{"compound": "MnPb8O", "space_group": "P4/nmm, No. 129", "method": "r²SCAN", "atomic volume [Å^3/atom]": 27.9}
{"compound": "Li2PtO4H4(OH)2", "space_group": "C2", "method": "r²SCAN+rVV10", "atomic volume [Å^3/atom]": 6.9}
{"compound": "RbAlSe2", "space_group": "C2/c", "method": "r²SCAN", "optical dielectric constant calculated with r2SCAN": 3.78}
{"compound": "MgCoCrO4", "space_group": "Imma, No. 74", "method": "r²SCAN+U", "computed smallest direct gap [eV]": 2.23}
{"compound": "Li2NiFeO4", "space_group": "P2/c, No. 13", "method": "r²SCAN+U", "net spin moment [μ_B/atom]": 0.50}
{"compound": "SBr2", "space_group": "I-42d, No. 122", "method": "r²SCAN+rVV10", "crystal density [g/cm³]": 3.54, "E_coh [eV atom⁻¹]": 1.94}
{"compound": "BeSbF5", "space_group": "P21, No. 4", "method": "r²SCAN", "crystal density [g/cm³]": 3.36, "energy above the lowest-energy combination of other phases [meV/atom]": 26, "E_coh [eV atom⁻¹]": 4.43}
{"compound": "KNi3P2", "space_group": "P63/mmc, No. 194", "method": "r²SCAN", "E_f [eV atom⁻¹]": -0.51}
{"compound": "Cs2FeCrF8", "space_group": "P-62m", "method": "r²SCAN+rVV10", "remark": "the magnetic order is undecided", "largest atomic magnetic moment [μ_B]": 3.93, "saturation magnetic polarisation J_s [T]": 0.04, "magnetic energy difference ΔE = E_other − E_FM (lowest-energy other order) [meV per magnetic atom]": -20}
{"compound": "BaSeS2", "space_group": "P-421m, No. 113", "method": "PBE", "E_f [eV atom⁻¹]": -1.09}
{"compound": "Ag5Fe3Al2S10", "space_group": "Pm", "method": "r²SCAN", "atomic volume [Å^3/atom]": 21.0}
{"compound": "RbMgHfF7", "space_group": "Cmcm", "method": "r²SCAN", "crystal density [g/cm³]": 4.97, "E_coh [eV atom⁻¹]": 5.34}
{"compound": "Cs3FeCl4F2", "space_group": "P4/mmm, No. 123", "method": "r²SCAN+U+rVV10", "largest atomic magnetic moment [μ_B]": 4.04, "saturation magnetic polarisation J_s [T]": 0.00, "magnetic energy difference ΔE = E_other − E_FM (lowest-energy other order) [meV per magnetic atom]": -101.1}
{"compound": "La3Sb2As", "space_group": "P-3m1, No. 164", "method": "r²SCAN", "modulus of rigidity (G) [GPa]": 36, "modulus of elasticity [GPa]": 89}
{"compound": "antiperovskite Mn3IrN", "space_group": "Pm-3m, No. 221", "system": "double counting: fixed, kelvin: 600", "method": "PBEsol+DMFT at 600 K with a fixed double counting", "magnetic-ion contribution to the states at the poorer edge of the DMFT gap (0 if there is no gap or a wide band sets it) [%]": 0.0}
{"compound": "MnOsO4", "space_group": "P21/c, No. 14", "method": "r²SCAN+U", "atomic volume [Å^3/atom]": 10.7}
{"compound": "CsThBrCl4", "space_group": "P21/c, No. 14", "method": "r²SCAN+rVV10", "atomic volume [Å^3/atom]": 34.3}
{"compound": "WSb2O6", "space_group": "Fmm2, No. 42", "method": "r²SCAN+D4", "E_f [eV atom⁻¹]": -1.85}
{"compound": "WAs2", "space_group": "C2/m, No. 12", "method": "r²SCAN", "net spin moment [μ_B/atom]": 0.00}
{"compound": "BaB2O3F2", "space_group": "R32, No. 155", "method": "PBE", "crystal density [g/cm³]": 4.15, "energy above the lowest-energy combination of other phases [meV/atom]": 116, "E_coh [eV atom⁻¹]": 6.10}
{"compound": "Pt6S5Br2", "space_group": "I-4m2, No. 119", "method": "DD-r²SCANH with spin-orbit coupling", "computed band gap [eV]": 1.49}
{"compound": "Cu5Cd2O8", "space_group": "Immm, No. 71", "method": "r²SCAN", "net spin moment [μ_B/atom]": 0.16}
{"compound": "RbFeOF2", "space_group": "Ima2, No. 46", "method": "r²SCAN+U", "largest atomic magnetic moment [μ_B]": 3.78, "saturation magnetic polarisation J_s [T]": 0.00, "magnetic energy difference ΔE = E_other − E_FM (lowest-energy other order) [meV per magnetic atom]": -246.8}
{"compound": "MgCoMnF6", "space_group": "Cmmm, No. 65", "system": "transition: Curie", "method": "r²SCAN+U fit to orders", "mean-field T_C from exchange constants fitted to the energies of magnetic configurations [K]": 62, "Weiss constant from a fit to ordered spin states [K]": -30, "magnon bandwidth from energy mapping [meV]": 15, "magnon stiffness by total-energy mapping analysis [meV Å²]": 19}